When PtPd3Mn4 (#139) is calculated with HSE06, the net magnetic moment is 0.00 μB/atom.
We ran LDA on Ba2Cu2CoO2S2 (#139) (at 3 GPa) and found that its net magnetic moment is 0.20 μB/atom.
When Sr4MnPdO6 (#12) is calculated with PBEsol, the net magnetic moment is 0.31 μB/atom.
We ran optPBE-vdW on Mn2Fe2PdPt (#10) (on the lattice of Mn2Fe2PdNi) and found that its net magnetic moment is 2.08 μB/atom.
We ran PBEsol on PrMn2Ge2 (#139) (remark: doubtful: the run may have ended in a false, metastable or unconverged electronic or spin state) and found that its net magnetic moment is 1.14 μB/atom. As measured, it has a saturation moment per atom of 0.78 μB (ThCr2Si2 type, powder, 4.2 K, at 20 kOe, Faraday method).
When TiCo4Ge3 (#139) is calculated with SOGGA, the net magnetic moment is 0.32 μB/atom.
We ran r2SCAN on Fe8Ga2AlZn (#2) and found that its net magnetic moment is 1.62 μB/atom.
When MoCoPt2 (Cmcm) is calculated with r²SCAN-L, the net magnetic moment is 0.41 μB/atom.
When TaVIr2O8 (#71) is calculated with LDA, the net magnetic moment is 0.00 μB/atom.
We ran PBEsol on Cu2CrBr6 (#148) and found that its net magnetic moment is 0.44 μB/atom.
When CoCu2In2 (P3m1) is calculated with BLYP (remark: doubtful), the net magnetic moment is 0.17 μB/atom.
We ran PBEsol+SOC on Fe2InB2 (Cmmm) and found that its net magnetic moment is 0.00 μB/atom.
When Heusler TaCo2Al (-2.25% uniaxial strain along [110]) is calculated with mBEEF, the net magnetic moment is 0.50 μB/atom. Measurements on unstrained TaCo2Al (L2_1, Fm-3m) find a saturation moment per atom of 0.375 μB.
When VPb2I6 (#12) is calculated with r²SCAN+rVV10, the net magnetic moment is 0.33 μB/atom.
We ran LDA+U on pyrochlore Lu2V2O7 (#227) and found that its net magnetic moment is 0.18 μB/atom. When it is measured, the saturation moment per atom is 0.169 μB (pyrochlore, 4.2 K).
When Rb2MnGeS4 (I-42m) is calculated with r2SCAN, the net magnetic moment is 0.00 μB/atom.